Calculated properties

compound; symmetry; functional; E_f [eV per atom]
Br4CsSc; #14; HSE06; -1.97